Computed values

crystal & case & method & remark & E$_{B}$(In 3d) − ⟨E$_{B}$(In 3d, defect-free film)⟩ [eV] \\
\hline
amorphous InGaZnO4 of low density (5.24 g/cm³) & In atom (neighbours O at 2.08, 2.08, 2.15, 2.21 and 2.31 Å; nearest metal In at 3.00 Å), defect-free, quenched sample 6 & r²SCAN ΔSCF & not checked against measurements; a learned potential made the glass & 0.11 \\